Calculated properties

| formula | space group | system | functional | remark | result |
|---|---|---|---|---|---|
| LaCuGe | P-6m2 | +1.5% biaxial strain in the (0001) plane | PBEsol+SOC | - | lowest optical phonon at the zone centre (negative if imaginary) 99.30 cm⁻¹ |
| Y3TiO | Pm-3m | - | LAK | - | formation energy -1.17 eV per atom |
| La4WAs2Te | P2/m | - | r2SCAN+SOC | - | formation energy -0.84 eV per atom |
| Co5Pd2Ni5 | C2/m | - | EAM (force field) | without LO-TO splitting | highest zone-center phonon frequency 298 cm⁻¹ |
| In2B3N5 | I-4m2 | - | DFT (PBEsol) | - | mean electron effective mass 0.18 electron masses |
| BaAu2SnSeS3 | P1 | - | DFT (PBEsol) | - | volume 26.1 Å³ per atom |
| Co5Ni4 | I4/mmm | - | EAM (force field) | - | lowest optical phonon at the zone centre (negative if imaginary) 163.8 cm⁻¹ |
| IrPtNi4Al6 | I4mm | - | hybrid DFT (HSE06) | - | density of states within about 0.4 eV of the Fermi level 0.280 states/eV per atom |
| Ba2FeF6 | I4/mmm | no spin | DFT (PBEsol) | - | calculated band gap 0.00 eV |
| InGaAsSb | P4/mmm | - | DFT-LDA | - | formation energy 0.01 eV per atom |
| Y6PbGe3Si4 | P1 | -3% biaxial strain in the (001) plane | DFT (PBEsol) | - | density of states within about 0.4 eV of the Fermi level 0.410 states/eV per atom; energy relative to the unstrained cell 22.95 meV/atom; mean in-plane stress, positive in tension -5.988 GPa |
| Sr2LuAsO6 | C2/m | - | MACE-MPA-0 (machine-learned potential) | - | bulk modulus 146 GPa |
| K2PbSnGeTe4 | Cm | - | DFT (r2SCAN) | - | volume 35.0 Å³ per atom |
| Al6P4SbAs | C222 | - | DFT (r2SCAN) | - | longitudinal speed of sound in a polycrystal 6.883 km/s; transverse speed of sound in a polycrystal 3.927 km/s; elastic Debye temperature 462.1 K |
| L21 MnCo2Al | - | - | hybrid DFT (HSE06) | doubtful | longitudinal speed of sound in a polycrystal 5.527 km/s; transverse speed of sound in a polycrystal 3.426 km/s; elastic Debye temperature 473.1 K |
| Ba2PBr | R-3m | - | SevenNet-l3i5 (machine-learned potential) | - | elastic constant C44 15.27 GPa; Poisson's ratio (Hill average) 0.253; longitudinal speed of sound in a polycrystal 3.199 km/s; transverse speed of sound in a polycrystal 1.840 km/s; elastic Debye temperature 181.1 K |